First-principles data

Within r²SCAN, a neutral missing fluorine atom (v_F) in ClCsF2 in Pnnm (simulation box of 32 atoms) is found to have a mean outward shift of the defect site's first shell of neighbours of -0.232 Å and a largest shift of a host atom of 0.233 Å.
Neutral antisite rhodium on the magnesium sublattice (Rh_Mg) (next to 3 Rh) in Ba4CuMg2Rh in P-6m2 (32-atom cell, μi = μi(pure element)) was studied in WC (remark: doubtful: it includes the strain energy of another functional's geometry), where its formation energy equals 0.47 eV.
AuAg3 in C2/m was studied in r2SCAN+D3(BJ), where its density of states within about 0.2 eV of the Fermi level equals 0.231 states/eV per atom and its mean Fermi velocity equals 13.05 10⁵ m/s.
Neutral antisite nickel on the germanium sublattice (Ni_Ge) in GeNi3 in P6_3/mmc (simulation box of 24 atoms) was studied in TM (remark: doubtful), where its net spin moment of the cell equals 1.982 μB.
A neutral missing selenium atom (v_Se) (site 4 of 4) in Cd5HgSe4Te2 in Cm (simulation box of 36 atoms) was studied in HSE06, where its calculated widest gap near the Fermi level equals 1.273 eV and its calculated gap between filled and empty levels equals 1.273 eV.
The (11-20) facet of NdRbS2 in R-3m (4.1 Å thick layer) was studied in MGGAC, where its net magnetic moment equals 0.75 μB per atom.
Within PBEsol, the (100) facet of PRuSr in P4/nmm (4.0 Å thick layer) is found to have a surface energy of 1.28 J/m².
Ca4In2O in I4_1/amd was studied in r2SCAN+D3(BJ), where its formation energy equals -1.32 eV per atom.
Within r2SCAN+rVV10, CuLuO2 in R-3m is found to have a calculated smallest direct gap of 2.936 eV.
Within mBEEF, Sn substituting for Al (site 1 of 2) in TiPd4Al3 in R-3m (1 in 12) (remark: doubtful: it includes the strain energy of another functional's geometry) is found to have a substitution energy of 1.51 eV.
A neutral missing tellurium atom (v_Te) in Se2Te in C2 (simulation box of 24 atoms) was studied in HSE06+D3(BJ), where its calculated widest gap near the Fermi level equals 0.791 eV and its calculated gap between filled and empty levels equals 0.000 eV.
Within LDA, BBi2Sc4 in I4/mmm is found to have a density of states within about 0.2 eV of the Fermi level of 0.702 states/eV per atom.